ordered GeSe0.5Te0.5 [R3m] ([1-100] axis strained uniaxially by +3%) was studied in r2SCAN+rVV10, where its volume equals 27.0 A^3/atom.